Computed values

The (010) surface of Ba2IrPdIn4 in Amm2 (6.8 Å film) was studied in DFT-r2SCAN, where its vacuum work function equals 3.01 eV.
Within DFT-HSE06, a sheet of HfSTe is found to have an electron affinity of 4.68 eV.
Within DFT-PBEsol, Ga2Al3 in R-3m is found to have an enthalpy of formation of 0.01 eV atom⁻¹.
ordered KNaSe0.5Te0.5 in P4mm, tetragonal was studied in BEEF-vdW, where its calculated max. energy gap near EF equals 1.881 eV and its calculated E_gap (HOMO-LUMO) equals 1.881 eV.
Within SevenNet-0 (machine-learned potential), Zr4AsSe2S3 in C2/m is found to have a Hill-averaged shear modulus GH of 26.93 GPa, an isotropic Young's modulus in the Voigt–Reuss–Hill (VRH) scheme of 70.26 GPa, a maximum zone-centre phonon frequency ω_max of the modelled cell of 294.3 cm⁻¹, a mixing energy relative to Zr4AsSe5 and Zr4AsS5 in the C2/m structure of -9.808 meV per atom, a ν (Hill average) of 0.305 and a speed of sound (longitudinal, polycrystalline) of 4.337 km s⁻¹.
Within DFT-PBEsol, a (110) slab of half-Heusler HfPtPb (slab thickness = 4.5 Å) is found to have a vacuum work function of 3.97 eV.
Phosphorus on the selenium site (site 2 of 3) in HgZn5Se3Te3 in P3m1, trigonal (1 out of 12) was studied in DFT-r2SCAN, where its ΔE_sub equals 1.92 eV.
Within DFT-r2SCAN, a neutral cesium vacancy in cubic CsFeF3 (35-site supercell) is found to have a spin polarization around the Fermi energy of -100 %, a total magnetization of the cell of 29 μ_B and a maximum site-projected spin moment of 3.930 μ_B.
Within PET-OMat-S (machine-learned potential), Ru6CoRhAl8 in Cmmm, orthorhombic is found to have an average volume per atom of 13.3 Å^3/atom.
A sheet of Ni3GeTe2 in P6_3/mmc, hexagonal (number of layers: 2) was studied in HSE06+D3(BJ), where its vacuum work function equals 4.49 eV.
Within DFT-PBEsol, SnSi3C in R3m, rhombohedral is found to have an incompressibility of 94 GPa.
Within DFT-PBEsol, Lu substituting for Mo in MgMoN2 in P63/mmc (1 in 8) is found to have an a of 2.945 Å, a lattice constant c of 10.47 Å, a mean distance between the dopant and its 6 nearest neighbours of 2.205 Å and a change in cell volume per atom of 2.821 %.